DFT results

SrZn2InGa [I4mm], (100) surface, 8.8 Å film / DFT-r2SCAN / surface energy γ 0.89 J m⁻²